## ordered Zr0.5Ti0.5O2 (I-4m2), biaxially strained by +1.6% in the (001) plane
PBEsol results
E(ε) − E(0): 5.399 meV atom⁻¹
average in-plane stress (tensile positive): 4.201 GPa

## CuCoPtNi (Pmmm), -0.75% biaxial strain in the (100) plane
PBEsol results
N(EF): 1.314 states/eV per atom
Fermi velocity averaged over the Fermi surface: 2.633 10⁵ m/s
DOS spin polarization near EF: -61.18 %
maximum local spin moment: 1.718 Bohr magnetons

## Pb3HfNb2O9 (Cmmm), biaxially strained by -0.5% in the (001) plane
PBEsol results
mean atomic volume: 13 Å3/atom

## In3GaP4 (Cm), -0.75% biaxial strain in the (001) plane
PBE results
harmonic mean of the directional hole effective masses: 0.154 m_0
E(ε) − E(0): 1.054 meV atom⁻¹
average in-plane stress (tensile positive): -0.872 GPa

## AlSb (F-43m), -1% uniaxial strain along [111]
PET-MAD-S 1.6 (machine-learned potential) results
E(ε) − E(0): 0.597 meV atom⁻¹
uniaxial stress (+ tensile, − compressive): -0.749 GPa

## perovskite-type Mn4C
TPSS results
remark: doubtful
magnetic moment: 0.0 μB per atom

## HfTaNbN3 (P3m1)
PET-OMat-S (machine-learned potential) results
formation energy: -1.2 eV per atom

## Cu3Al (Pmmn)
PBE results
DOS near EF (about ±0.2 eV): 0.333 states/eV per atom

## B1 LiCl, -0.8% axial strain in the [001] direction
rSCAN results
computed E_gap: 7.3 eV
measured: unstrained LiCl (Fm-3m): band gap 9.33 eV

## Sn4Ge3Si3 (Imm2), -0.75% uniaxial strain along [001]
GFN1-xTB (tight binding) results
E(ε) − E(0): 0.242 meV atom⁻¹
uniaxial stress (+ tensile, − compressive): -0.341 GPa

## ordered Ta0.5Nb0.5MoCo6 (P-6m2), biaxially strained by +0.5% in the (0001) plane
PET-OMat-S (machine-learned potential) results
E(ε) − E(0): 0.900 meV atom⁻¹
average in-plane stress (tensile positive): 2.438 GPa

## Ti4CN3 (Cmmm)
LDA results
DOS near EF (about ±0.2 eV): 0.347 states/eV per atom

## PdNi (Pmmn), spins ferromagnetic
r2SCAN results
DOS near EF (about ±0.4 eV): 1.155 states/eV per atom
DOS spin polarization near EF: -74.52 %
maximum local spin moment: 0.947 Bohr magnetons

## ordered AlSe0.5S0.5 (P-6m2), biaxially strained by -1.2% in the (0001) plane
PBE+D3(BJ) results
E(ε) − E(0): 2.676 meV atom⁻¹
average in-plane stress (tensile positive): -1.556 GPa

## B2 IrAl (Pm-3m)
PBE results
mean atomic volume: 14 Å3/atom

## Y3AlO6 (R3)
MACE-MPA-0 (machine-learned potential) results
mean atomic volume: 13 Å3/atom